DFT results

0.50 ML O/W(110) in the (2×1) phase (3-fold hollow sites), reaction Ru(tmm)(CO)3 → Ru(tmm)(CO)2* + CO* (Ru(tmm)(CO)3 = tricarbonyl(trimethylenemethane)ruthenium), 1.13 nm² surface unit cell, gas-phase pressure of 10 Pa / transition-state theory on optB88-vdW//r2SCAN+rVV10 (remark: r2SCAN+rVV10 missed its lab check on sticking probabilities; a bond of the adsorbed molecule is much longer than in the gas; a lower path may exist; a lower, reacted state exists; the saddle may be that of another motion) / Arrhenius activation energy of the reaction from the adsorbed state (250 °C): 0.18 eV / log10 of the rate constant of the reaction from the adsorbed state in s⁻¹ (250 °C): 11.2 / log10 of the forward rate per site in s⁻¹, ignoring the reverse reaction (250 °C): 2.7
bare Cu(111) slab, bis(cyclopentadienyl)dimethylhafnium adsorbed on a full inhibitor layer of acetic acid (bound by AcOH → C2H3O2* + ½ H2; 6.7 per nm²), 1.48 nm² surface unit cell, gas-phase pressure of 10 Pa / transition-state theory on optB88-vdW//r2SCAN+rVV10 (remark: not checked against measurements; with estimated vibrations) / log10 of the equilibrium fractional coverage by the intact molecule, ignoring reactions (250 °C): -9.1
clean TiN(100), Co(CO)3(NO) adsorbed on a full inhibitor layer of butanethiol (bound by BuSH → C4H9S* + ½ H2; 5.6 per nm²), simulation cell cross-section 1.78 nm² / rev-vdW-DF2//r2SCAN+rVV10 (remark: not checked against measurements; its electronic state is in doubt; the reference layer relaxed to a lower form) / molecular adsorption energy (negative if bound): -0.23 eV
amorphous SiO$_2$ with 4.1 OH/nm², GaCl3 adsorbed on a full inhibitor layer of (dimethylamino)trimethylsilane (bound by SiMe3(NMe2) + H* → SiC3H9* + C2H7N; 2.8 per nm²), 1.45 nm² surface unit cell, gas-phase pressure of 10 Pa / transition-state theory on optB88-vdW//r2SCAN+rVV10 (remark: not checked against measurements; one patch of a glass that a learned potential made; the slab has a lower form; with estimated vibrations) / log10 of the equilibrium fractional coverage by the intact molecule, ignoring reactions (250 °C): -6.6
clean, unfunctionalized surface of amorphous HfO$_2$, methoxo(methyl)bis(methylcyclopentadienyl)hafnium adsorbed, 1.19 nm² surface unit cell, gas-phase pressure of 10 Pa / transition-state theory on ωB97M-V//r2SCAN+rVV10 (remark: not checked against measurements; crowded by its periodic images; one patch of a glass that a learned potential made; the adsorbed molecule has a nearly broken bond) / log10 of the equilibrium fractional coverage by the intact molecule, ignoring reactions (250 °C): 0.0
bare Ru(0001) slab, reaction C3H4F3S* → C3H3F3 + SH* at a full inhibitor layer of CF3C2H4SH (bound by CF3C2H4SH → C3H4SF3* + ½ H2; 5.7 per nm²), simulation cell cross-section 1.57 nm² / transition-state theory on r2SCAN+rVV10 (remark: this method missed its lab check on layers' densities and losses; the loss may only thin the layer; with estimated vibrations) / log10 of the net rate per site in s⁻¹, ignoring competing reactions (150 °C): -9.9 / log10 of the net rate per site in s⁻¹, ignoring competing reactions (250 °C): -5.5 / log10 of the net rate per site in s⁻¹, ignoring competing reactions (350 °C): -2.5 / log10 of the net rate per site in s⁻¹, ignoring competing reactions (450 °C): -0.3
amorphous MoO$_3$ surface bearing 4.1 OH groups per square nanometer, a model of the native oxide on Mo metal, reaction Mo(C6H6)2 → C12H11Mo* + H* (by C-H scission, and then H2O leaves to the gas, taking the surface's OH with it), simulation cell cross-section 1.46 nm² / r2SCAN+rVV10 (remark: not checked against measurements; a structure isn't fully relaxed; one patch of a glass that a learned potential made; other bonds change too; the path was followed in a higher electronic state) / reaction energy (from the separated reactants to the adsorbed products, with the surface annealed): -1.86 eV / desorption energy of the gaseous product: 0.97 eV
Si-H/NH-terminated β-Si$_3$N$_4$(0001) (6.0 and 6.0 nm⁻², respectively), reaction Si-H* + MoCl5 → Si-Cl* + MoHCl4, simulation cell cross-section 1.50 nm² / optB88-vdW//r2SCAN+rVV10 (remark: r2SCAN+rVV10 missed its lab check on barriers; includes a rearrangement of the surface; the adsorbed molecule has a nearly broken bond) / activation barrier (from the adsorbed state): 0.84 eV